Task: estimate the DFT (PBEsol) result for the Co-Ni compound CoNi₅ (P6̄2m, hexagonal) (+1% biaxial strain in the (0001) plane).
Answer: density of states within about 0.2 eV of the Fermi level 1.545 states/eV per atom, spin polarisation near the Fermi level -79.57 %, largest spin moment on one atom 1.796 μB, energy relative to the unstrained cell 2.642 meV/atom and mean in-plane stress, positive in tension 4.195 GPa

Task: estimate the DFT (LDA) result for HfAlS₂ (hafnium aluminum sulfide) (R3̄m, rhombohedral).
Answer: density of states within about 0.2 eV of the Fermi level 0.424 states/eV per atom

Task: estimate the DFT (PBEsol) result for the Y-Ga compound YGa (Cmcm, orthorhombic) (+1% uniaxial strain along [100]).
Answer: density of states within about 0.2 eV of the Fermi level 0.838 states/eV per atom, mean Fermi velocity 3.020 10⁵ m/s, energy relative to the unstrained cell 0.505 meV/atom and uniaxial stress, positive in tension 0.765 GPa

Q: What does DFT (PBEsol) give for CsCl-type PbS?
A: The density of states within about 0.2 eV of the Fermi level is 0.356 states/eV per atom and the mean Fermi velocity is 4.854 10⁵ m/s.

Task: estimate the LDA (VWN) result for Ir5Co (Cmmm).
Answer: density of states within about 0.2 eV of the Fermi level 1.080 states/eV per atom

Q: What does DFT (PBEsol) give for the Ti-Mn-Pd compound Ti₃Mn₂Pd (P4/mmm, tetragonal)?
A: The density of states within about 0.2 eV of the Fermi level is 0.463 states/eV per atom.

Q: What does hybrid DFT (HSE06) give for the Ti-Au compound Ti₂Au₃ (Cmcm, orthorhombic) (on the lattice of Ti2Pd3)?
A: The density of states within about 0.2 eV of the Fermi level is 0.322 states/eV per atom, the spin polarisation near the Fermi level is 23.58 % and the largest spin moment on one atom is 0.802 μB.

Task: estimate the DFT (r2SCAN) result for Co2Si (P63/mmc).
Answer: density of states within about 0.2 eV of the Fermi level 0.752 states/eV per atom

Task: estimate the DFT (r2SCAN) result for cubic NbC (+1.6% biaxial strain in the (110) plane, other dimensions held).
Answer: density of states within about 0.2 eV of the Fermi level 0.367 states/eV per atom, mean Fermi velocity 8.141 10⁵ m/s, energy relative to the unstrained cell 13.05 meV/atom and mean in-plane stress, positive in tension 11.22 GPa

Q: What does r2SCAN+SOC give for Cu₄N (copper nitride) (Pm3̄m, cubic) (on the lattice of Co4N)?
A: The density of states within about 0.2 eV of the Fermi level is 0.294 states/eV per atom.

Q: What does revTPSS give for TiNiGe (P-62m) (-0.8% biaxial strain in the (10-10) plane)?
A: The density of states within about 0.2 eV of the Fermi level is 0.627 states/eV per atom.

Q: What does hybrid DFT (HSE06) give for the Ru-Ag-Co-Al compound RuAgCo₂Al₄ (I4/mmm, tetragonal)?
A: The density of states within about 0.2 eV of the Fermi level is 0.182 states/eV per atom, the shear modulus (Hill average) is 108.7 GPa, the Young's modulus (Hill average) is 271.7 GPa, the elastic constant C11 is 321.8 GPa, the elastic constant C12 is 109.7 GPa and the elastic constant C13 is 126.9 GPa.

Q: What does DFT (LDA) give for SrCuO2 (Cmcm) (+2% uniaxial strain along [010])?
A: The density of states within about 0.2 eV of the Fermi level is 0.776 states/eV per atom and the largest spin moment on one atom is 0.000 μB.

Task: estimate the DFT (r2SCAN) result for Cu₂ZnPbS₄ (copper zinc lead sulfide) (P4̄2m, tetragonal).
Answer: density of states within about 0.2 eV of the Fermi level 0.237 states/eV per atom

Task: estimate the r2SCAN+SOC result for the Sc-Rh-In compound ScRh₄In₃ (R3̄m, rhombohedral) (+2.25% shear strain between [1-100] and [0001]) (remark: doubtful: the average over energy may be far from the value at the Fermi level itself, and can even change the other way).
Answer: density of states within about 0.2 eV of the Fermi level 0.468 states/eV per atom

Q: What does DFT (PBEsol) give for the Ta-Pd compound TaPd₄ (I4/m, tetragonal) (on the lattice of TaNi4)?
A: The density of states within about 0.2 eV of the Fermi level is 0.593 states/eV per atom.

Task: estimate the HSE12 result for PdAuCu3 (C2/c).
Answer: density of states within about 0.2 eV of the Fermi level 0.208 states/eV per atom

Task: estimate the hybrid DFT (HSE06) result for LaGdNi4Ga2 (P-6m2) (at 4 GPa).
Answer: density of states within about 0.2 eV of the Fermi level 0.457 states/eV per atom, spin polarisation near the Fermi level -1.28 % and largest spin moment on one atom 7.072 μB

Q: What does DFT (PBEsol) give for Hf5Te4 (I4/m)?
A: The density of states within about 0.2 eV of the Fermi level is 0.529 states/eV per atom.

Task: estimate the hybrid DFT (HSE06) result for MgMnSi (magnesium manganese silicide) (P4/nmm, tetragonal).
Answer: density of states within about 0.2 eV of the Fermi level 0.292 states/eV per atom, spin polarisation near the Fermi level 8.65 % and largest spin moment on one atom 3.351 μB

Task: estimate the DFT (r2SCAN) result for CrMn3Ni2 (Amm2) (at 4 GPa).
Answer: density of states within about 0.2 eV of the Fermi level 1.224 states/eV per atom

Q: What does AM05 give for the Ir-Ni compound IrNi₅ (P6̄2m, hexagonal) (at 16 GPa)?
A: The density of states within about 0.2 eV of the Fermi level is 1.597 states/eV per atom, the spin polarisation near the Fermi level is -46.07 % and the largest spin moment on one atom is 0.664 μB.

Q: What does LAK give for Mo2Ni7 (C2/m)?
A: The density of states within about 0.2 eV of the Fermi level is 0.852 states/eV per atom.

Task: estimate the DFT (LDA) result for ZrRuSi (P-62m) (+2.4% shear strain between [1-100] and [0001]).
Answer: density of states within about 0.2 eV of the Fermi level 0.472 states/eV per atom

Task: estimate the DFT (r2SCAN) result for the Mg-Au-Cu-Al compound Mg₄AuCu₂Al (C2/m, monoclinic) (+0.75% shear strain between [100] and [010]).
Answer: density of states within about 0.2 eV of the Fermi level 0.265 states/eV per atom

Task: estimate the DFT (r2SCAN) result for Y₂Ni₃AlGe₄ (yttrium nickel aluminum germanide) (P4̄m2, tetragonal) (remark: doubtful).
Answer: density of states within about 0.2 eV of the Fermi level 0.301 states/eV per atom

Q: What does DFT (PBEsol) give for the Mn-Fe-Co compound MnFe₅Co₂ (Pmmm, orthorhombic) (on the lattice of MnFe5Pd2)?
A: The density of states within about 0.2 eV of the Fermi level is 0.826 states/eV per atom, the spin polarisation near the Fermi level is -9.37 % and the largest spin moment on one atom is 2.964 μB.

Task: estimate the DFT (PBEsol) result for LaCoPb2 (Cmcm).
Answer: density of states within about 0.2 eV of the Fermi level 0.682 states/eV per atom

Q: What does DFT (r2SCAN) give for Pb₃SiO (Pm3̄m, cubic)?
A: The density of states within about 0.2 eV of the Fermi level is 0.205 states/eV per atom.

Task: estimate the hybrid DFT (HSE06) result for CuSe (R3m).
Answer: density of states within about 0.2 eV of the Fermi level 0.595 states/eV per atom

Task: estimate the DFT (r2SCAN) result for Ba₂DyBiO₆ (barium dysprosium bismuth oxide) (Fm3̄m, cubic) (at 6 GPa) (remark: doubtful: the average over energy may be far from the value at the Fermi level itself, and can even change the other way).
Answer: density of states within about 0.2 eV of the Fermi level 0.316 states/eV per atom

Task: estimate the r2SCAN+SOC result for IrSi (iridium silicide) (P2₁/c, monoclinic) (+2.4% biaxial strain in the (001) plane).
Answer: density of states within about 0.2 eV of the Fermi level 0.080 states/eV per atom